{"compound": "MgPd6Ga", "space_group": "P4/mmm, tetragonal", "method": "MACE-MPA-0 (machine-learned potential)", "elastic constant C44 [GPa]": 64.38, "Poisson's ratio (Hill average)": 0.359, "longitudinal speed of sound in a polycrystal [km/s]": 4.213, "transverse speed of sound in a polycrystal [km/s]": 1.978, "elastic Debye temperature [K]": 265.4}
{"compound": "InGa2", "space_group": "I4/mmm, tetragonal", "system": "same cell size and shape as InSn2", "method": "HSE06", "remark": "doubtful: it relaxed to a cell whose proportions differ from the given one's by over 8%", "elastic constant C44 [GPa]": -1.63}
{"compound": "ST12 Ge", "method": "Tersoff (force field)", "elastic constant C44 [GPa]": 22.91, "Poisson's ratio (Hill average)": 0.229, "Vickers hardness (empirical estimate) [GPa]": 3.326, "longitudinal speed of sound in a polycrystal [km/s]": 3.363, "transverse speed of sound in a polycrystal [km/s]": 1.995, "elastic Debye temperature [K]": 235.5, "measured": "Ge (Fd-3m): Vickers hardness 7.5 GPa (single crystal, 300 K), longitudinal speed of sound 5400 m/s (low frequency), transverse speed of sound 3.18 km/s (298 K, quasi-isotropic); Ge (diamond, Fd-3m): Poisson's ratio 0.27 (300 K); Ge (phase not stated): Debye temperature 378 K (elastic-limit (low-temperature) value, semiconducting phase)"}
{"compound": "Cu5AgSe", "space_group": "P4/mmm, tetragonal", "method": "SevenNet-0 (machine-learned potential)", "elastic constant C44 [GPa]": 29.60, "Poisson's ratio (Hill average)": 0.378, "longitudinal speed of sound in a polycrystal [km/s]": 4.009, "transverse speed of sound in a polycrystal [km/s]": 1.778, "elastic Debye temperature [K]": 244.2}
{"compound": "LuInO3", "space_group": "R3c, rhombohedral", "method": "PBEsol", "elastic constant C44 [GPa]": 62.85, "Poisson's ratio (Hill average)": 0.329, "longitudinal speed of sound in a polycrystal [km/s]": 5.332, "transverse speed of sound in a polycrystal [km/s]": 2.692, "elastic Debye temperature [K]": 380.7}